Computed values

Pt<sub>2</sub>CoPdNi<sub>4</sub>Si<sub>4</sub> in Amm2, no. 38
functional: PET-OMat-S (machine-learned potential)
Hill shear modulus: 68.40 GPa
Hill Young's modulus E<sub>H</sub>: 184.2 GPa
polycrystalline Poisson's ratio ν (Hill average): 0.347
isotropic aggregate V<sub>P</sub>: 5.400 km/s
transverse elastic wave velocity in the polycrystal: 2.615 km/s
elastic-constant Debye temperature T<sub>D</sub>: 377.1 K

RbNa<sub>5</sub>As<sub>2</sub> in P3m1, no. 156
functional: PBEsol
Hill shear modulus: 9.82 GPa
Hill Young's modulus E<sub>H</sub>: 24.63 GPa
c<sub>11</sub>: 41.22 GPa
c<sub>12</sub>: 16.49 GPa
c<sub>13</sub>: 8.93 GPa
c<sub>33</sub>: 17.21 GPa

Sc2CuC2 in C2/m
functional: PET-OMat-S (machine-learned potential)
remark: doubtful: it relaxed to a cell whose proportions differ from the given one's by over 8%
Hill shear modulus: 42.03 GPa
Hill Young's modulus E<sub>H</sub>: 110.9 GPa
polycrystalline Poisson's ratio ν (Hill average): 0.319
isotropic aggregate V<sub>P</sub>: 6.025 km/s
transverse elastic wave velocity in the polycrystal: 3.106 km/s
elastic-constant Debye temperature T<sub>D</sub>: 434.5 K

CsCuTlBi in R3m
functional: MACE-MPA-0 (machine-learned potential)
Hill shear modulus: 8.36 GPa
Hill Young's modulus E<sub>H</sub>: 21.72 GPa
c<sub>11</sub>: 32.30 GPa
c<sub>12</sub>: 14.67 GPa
c<sub>13</sub>: 13.17 GPa
c<sub>33</sub>: 20.72 GPa

Cs<sub>3</sub>RhClF<sub>5</sub> in Cm, no. 8
functional: PET-MAD-S 1.6 (machine-learned potential)
Hill shear modulus: 8.09 GPa
Hill Young's modulus E<sub>H</sub>: 20.09 GPa
polycrystalline Poisson's ratio ν (Hill average): 0.241
isotropic aggregate V<sub>P</sub>: 2.457 km/s
transverse elastic wave velocity in the polycrystal: 1.435 km/s
elastic-constant Debye temperature T<sub>D</sub>: 158.5 K

SrSnHf<sub>2</sub>O<sub>6</sub> in P4/mmm, no. 123
functional: SevenNet-0 (machine-learned potential)
Hill shear modulus: 83.58 GPa
Hill Young's modulus E<sub>H</sub>: 215.6 GPa
c<sub>11</sub>: 327.3 GPa
c<sub>12</sub>: 96.57 GPa
c<sub>13</sub>: 91.21 GPa
c<sub>33</sub>: 324.4 GPa

Co<sub>3</sub>CuNi<sub>4</sub> in P4/mmm, no. 123
functional: SevenNet-0 (machine-learned potential)
Hill shear modulus: 56.89 GPa
Hill Young's modulus E<sub>H</sub>: 155.5 GPa
c<sub>11</sub>: 307.6 GPa
c<sub>12</sub>: 120.2 GPa
c<sub>13</sub>: 166.6 GPa
c<sub>33</sub>: 227.3 GPa

zinc telluride (ZnTe) in P6<sub>4</sub>22, no. 181
functional: PBEsol
Hill shear modulus: 29.10 GPa
Hill Young's modulus E<sub>H</sub>: 74.38 GPa
c<sub>11</sub>: 89.98 GPa
c<sub>12</sub>: 32.12 GPa
c<sub>13</sub>: 41.01 GPa
lab value: ZnTe (F-43m): shear modulus 23 GPa (polycrystal, 298 K), Young's modulus 61.3 GPa (bulk sample, nanoindentation)

InCdSb in R3m, no. 160
functional: PET-OMAD-S (machine-learned potential)
Hill shear modulus: 8.07 GPa
Hill Young's modulus E<sub>H</sub>: 22.77 GPa
c<sub>11</sub>: 52.51 GPa
c<sub>12</sub>: 43.10 GPa
c<sub>13</sub>: 35.11 GPa
c<sub>33</sub>: 52.14 GPa

TaMoN2 in P-6m2
functional: PET-OMat-S (machine-learned potential)
Hill shear modulus: 183.4 GPa
Hill Young's modulus E<sub>H</sub>: 469.0 GPa
c<sub>11</sub>: 600.9 GPa
c<sub>12</sub>: 211.8 GPa
c<sub>13</sub>: 221.8 GPa
c<sub>33</sub>: 673.0 GPa

Ru4PtGa5 in P4/mmm
functional: PET-MAD-S 1.6 (machine-learned potential)
Hill shear modulus: 72.68 GPa
Hill Young's modulus E<sub>H</sub>: 193.0 GPa
c<sub>11</sub>: 270.4 GPa
c<sub>12</sub>: 156.0 GPa
c<sub>13</sub>: 132.8 GPa
c<sub>33</sub>: 296.1 GPa

Ca2OPo in P4/nmm
functional: PET-MAD-S 1.6 (machine-learned potential)
Hill shear modulus: 25.44 GPa
Hill Young's modulus E<sub>H</sub>: 65.99 GPa
c<sub>11</sub>: 91.59 GPa
c<sub>12</sub>: 69.59 GPa
c<sub>13</sub>: 21.13 GPa
c<sub>33</sub>: 90.20 GPa

Y<sub>2</sub>Ni<sub>2</sub>Ga<sub>3</sub> in C2/m, no. 12
functional: PET-OMat-S (machine-learned potential)
Hill shear modulus: 41.40 GPa
Hill Young's modulus E<sub>H</sub>: 107.6 GPa
polycrystalline Poisson's ratio ν (Hill average): 0.300
isotropic aggregate V<sub>P</sub>: 4.637 km/s
transverse elastic wave velocity in the polycrystal: 2.478 km/s
elastic-constant Debye temperature T<sub>D</sub>: 315.9 K

KBaAs in P-62m
functional: r2SCAN
Hill shear modulus: 14.31 GPa
Hill Young's modulus E<sub>H</sub>: 36.57 GPa
c<sub>11</sub>: 44.86 GPa
c<sub>12</sub>: 21.38 GPa
c<sub>13</sub>: 15.02 GPa

HfRuBr<sub>6</sub> in P-31m, no. 162
functional: LDA
Hill shear modulus: 11.84 GPa
Hill Young's modulus E<sub>H</sub>: 29.94 GPa
c<sub>11</sub>: 32.71 GPa
c<sub>12</sub>: 9.69 GPa
c<sub>13</sub>: 11.69 GPa

LiAg<sub>2</sub>NbSe<sub>4</sub> in P-42m, no. 111
functional: PET-OMat-S (machine-learned potential)
Hill shear modulus: 8.61 GPa
Hill Young's modulus E<sub>H</sub>: 21.66 GPa
c<sub>11</sub>: 44.87 GPa
c<sub>12</sub>: 5.63 GPa
c<sub>13</sub>: 2.98 GPa
c<sub>33</sub>: 26.06 GPa

ScSeCl in Pmmn, no. 59
functional: rev-vdW-DF2
Hill shear modulus: 17.75 GPa
Hill Young's modulus E<sub>H</sub>: 44.74 GPa
polycrystalline Poisson's ratio ν (Hill average): 0.260

BaCa<sub>3</sub>S<sub>4</sub> in Cmmm, no. 65
functional: PET-OMat-S (machine-learned potential)
Hill shear modulus: 33.11 GPa
Hill Young's modulus E<sub>H</sub>: 81.90 GPa
polycrystalline Poisson's ratio ν (Hill average): 0.237
isotropic aggregate V<sub>P</sub>: 5.580 km/s
transverse elastic wave velocity in the polycrystal: 3.276 km/s
elastic-constant Debye temperature T<sub>D</sub>: 365.1 K

In2STe2 in Imm2
functional: PBEsol
Hill shear modulus: 12.98 GPa
Hill Young's modulus E<sub>H</sub>: 32.45 GPa
polycrystalline Poisson's ratio ν (Hill average): 0.251
isotropic aggregate V<sub>P</sub>: 2.698 km/s
transverse elastic wave velocity in the polycrystal: 1.556 km/s

PtNi15 in P-6m2
functional: SevenNet-l3i5 (machine-learned potential)
Hill shear modulus: 74.00 GPa
Hill Young's modulus E<sub>H</sub>: 199.4 GPa
c<sub>11</sub>: 324.2 GPa
c<sub>12</sub>: 175.3 GPa
c<sub>13</sub>: 147.5 GPa
c<sub>33</sub>: 371.6 GPa

LiYBr4 in P2/m
functional: PET-OMAD-S+D3(BJ) (machine-learned potential)
Hill shear modulus: 9.81 GPa
Hill Young's modulus E<sub>H</sub>: 25.28 GPa
polycrystalline Poisson's ratio ν (Hill average): 0.288

Co2PtAl3 in P4/mmm
functional: SevenNet-l3i5 (machine-learned potential)
Hill shear modulus: 53.02 GPa
Hill Young's modulus E<sub>H</sub>: 145.3 GPa
c<sub>11</sub>: 222.9 GPa
c<sub>12</sub>: 160.1 GPa
c<sub>13</sub>: 170.6 GPa
c<sub>33</sub>: 235.4 GPa

MgTi3Ru4 in R-3m
functional: SevenNet-0 (machine-learned potential)
Hill shear modulus: 45.67 GPa
Hill Young's modulus E<sub>H</sub>: 125.8 GPa
c<sub>11</sub>: 238.7 GPa
c<sub>12</sub>: 148.0 GPa
c<sub>13</sub>: 141.4 GPa
c<sub>33</sub>: 211.7 GPa

In<sub>2</sub>Ga<sub>3</sub>As<sub>2</sub>Sb<sub>3</sub> in Imm2, no. 44
functional: SevenNet-0 (machine-learned potential)
Hill shear modulus: 16.65 GPa
Hill Young's modulus E<sub>H</sub>: 44.04 GPa
polycrystalline Poisson's ratio ν (Hill average): 0.323
empirically estimated Vickers hardness: 2.514 GPa
isotropic aggregate V<sub>P</sub>: 3.460 km/s
transverse elastic wave velocity in the polycrystal: 1.770 km/s

BaSrPt<sub>2</sub>Ga<sub>3</sub> in Cm, no. 8
functional: PET-OMat-S (machine-learned potential)
Hill shear modulus: 22.66 GPa
Hill Young's modulus E<sub>H</sub>: 60.74 GPa
polycrystalline Poisson's ratio ν (Hill average): 0.340
isotropic aggregate V<sub>P</sub>: 3.356 km/s
transverse elastic wave velocity in the polycrystal: 1.652 km/s
elastic-constant Debye temperature T<sub>D</sub>: 192.7 K

In<sub>6</sub>N<sub>2</sub>P<sub>3</sub>Sb in Pm, no. 6
functional: PET-OMat-S (machine-learned potential)
Hill shear modulus: 29.31 GPa
Hill Young's modulus E<sub>H</sub>: 76.17 GPa
polycrystalline Poisson's ratio ν (Hill average): 0.299
empirically estimated Vickers hardness: 4.426 GPa
isotropic aggregate V<sub>P</sub>: 4.349 km/s
transverse elastic wave velocity in the polycrystal: 2.327 km/s

Ag<sub>2</sub>FeGeSe<sub>4</sub> in Pmn2<sub>1</sub>, no. 31
functional: SevenNet-0 (machine-learned potential)
remark: not the ground state
Hill shear modulus: 9.83 GPa
Hill Young's modulus E<sub>H</sub>: 26.94 GPa
polycrystalline Poisson's ratio ν (Hill average): 0.371
isotropic aggregate V<sub>P</sub>: 2.975 km/s
transverse elastic wave velocity in the polycrystal: 1.348 km/s
elastic-constant Debye temperature T<sub>D</sub>: 154.0 K

BiSb<sub>3</sub>P<sub>4</sub>Te<sub>4</sub> in P1, no. 1
functional: MACE-MPA-0+D3(BJ) (machine-learned potential)
Hill shear modulus: 9.49 GPa
Hill Young's modulus E<sub>H</sub>: 24.88 GPa
polycrystalline Poisson's ratio ν (Hill average): 0.311

Ba4CoAu in C2/m
functional: PBEsol
Hill shear modulus: 5.85 GPa
Hill Young's modulus E<sub>H</sub>: 15.34 GPa
polycrystalline Poisson's ratio ν (Hill average): 0.311
isotropic aggregate V<sub>P</sub>: 1.996 km/s
transverse elastic wave velocity in the polycrystal: 1.046 km/s
elastic-constant Debye temperature T<sub>D</sub>: 100.5 K

RuF2Cl2 in Cmmm
functional: rVV10
remark: not the ground state
Hill shear modulus: 13.96 GPa
Hill Young's modulus E<sub>H</sub>: 35.37 GPa
maximum local spin moment: 1.200 μB
polycrystalline Poisson's ratio ν (Hill average): 0.267

CdHg<sub>4</sub>S<sub>2</sub>Se<sub>3</sub> in Imm2, no. 44
functional: Stillinger-Weber (force field)
Hill shear modulus: 23.22 GPa
Hill Young's modulus E<sub>H</sub>: 61.36 GPa
polycrystalline Poisson's ratio ν (Hill average): 0.321
isotropic aggregate V<sub>P</sub>: 3.423 km/s
transverse elastic wave velocity in the polycrystal: 1.756 km/s
elastic-constant Debye temperature T<sub>D</sub>: 195.6 K

HgZn<sub>4</sub>SSe<sub>4</sub> in R3m, no. 160
functional: PET-MAD-S 1.6 (machine-learned potential)
Hill shear modulus: 26.06 GPa
Hill Young's modulus E<sub>H</sub>: 68.18 GPa
c<sub>11</sub>: 96.41 GPa
c<sub>12</sub>: 39.31 GPa
c<sub>13</sub>: 36.46 GPa
c<sub>33</sub>: 116.5 GPa